First-principles data

We ran DD-RSH-CAM with spin-orbit coupling on Cd2TeO5 [C2/c] and found that its calculated E_gap is 3.5 eV.
We ran r²SCAN on the (100) surface of CuRhTe4 [P21/c] and found that its electron work function is 4.5 eV.
We ran r²SCAN on Sr7MnAl16Si16O64 [P-3] (remark: the magnetic order is undecided) and found that its largest atom-resolved magnetic moment is 4.53 μ_B and its saturation magnetisation μ_0M_s is 0.04 T.
When Be8Cd8Si16As31P [P1] is calculated with r2SCANh, the calculated E_gap is 1.9 eV.
We ran r²SCAN on La4SeS2 [R-3m] and found that its bulk modulus B is 57 GPa.
We ran r²SCAN on a (112)-oriented PuMnAl2 surface [Cmcm] and found that its energy of fluorine adsorption with the regularized-restored SCAN (r²SCAN) functional is -1.942 eV.
We ran r²SCAN on CsCu3O2 [P-3m1] (remark: no self-trapped carrier was found) and found that its electron self-trapping energy is 0.00 eV.
We ran r2SCAN+rVV10, harmonic on Cu17Sn2 [R-3m] and found that its minimum optical phonon frequency at q = 0 (r2SCAN, imaginary given as negative) is 20 cm-1, its r2SCAN maximum zone-center phonon frequency without the nonanalytic correction is 331 cm-1, its lowest cell-doubling phonon frequency (r2SCAN, negative if imaginary) is -16 cm-1, its softest unstable phonon frequency calculated with the r2SCAN functional (negative, or 0 if there is none) is -16 cm-1 and its highest frequency in the r²SCAN phonon dispersion is 341 cm-1.
We ran r2SCAN+rVV10 on AuAsTe [C2/m] and found that its G is 22 GPa and its Young's modulus is 57 GPa.
When CaGa4O7 [C2/c] is calculated with HSE06, the calculated E_gap is 4.5 eV.
When FeCo4Ga [C2/m] is calculated with r²SCAN, the net magnetization is 1.6 μ_B/atom.
We ran r²SCAN on Zr2TaC2 [Fddd] and found that its cell volume per atom is 15 Å³/atom.
We ran r²SCAN on Ho5AsS4 [Immm] (remark: 4f moments left out) and found that its net magnetization is 0.0 μ_B/atom.
We ran r²SCAN on ZrV47N24 [Cm] and found that its G is 149 GPa and its Young's modulus is 379 GPa.
When Y(TeO3)F [P21/m] is calculated with r²SCAN, the calculated E_gap is 3.6 eV.
We ran r²SCAN on a (10-14)-oriented RbScO2 surface [R-3m] and found that its surface energy γ is 0.5 J m-2.
We ran r²SCAN on Zr5Sn3H [P6_3/mcm] and found that its calculated E_gap is 0.0 eV.
We ran HSE06 on ScSbO4 [P2_1/c] and found that its calculated E_gap is 4.6 eV.
We ran LDA on the (111) surface of ScZnGa2 [P4/mmm] and found that its surface energy γ is 1.6 J m-2.
We ran r2SCAN+rVV10 on Ba3GeCl2 [C2/m] and found that its net magnetization is 0.0 μ_B/atom.
We ran r2SCAN+rVV10 on a (110)-oriented W3Ru5B2 surface [P4/mbm] and found that its surface energy γ is 3.1 J m-2.
When CuRhSnS4 [Imma] is calculated with r2SCAN+rVV10, the cell volume per atom is 18 Å³/atom.
We ran LDA on ScNbP [Pnma] and found that its cell volume per atom is 16 Å³/atom.
When Mg3ZnTe4 [P-43m] is calculated with r²SCAN, the cell volume per atom is 32 Å³/atom.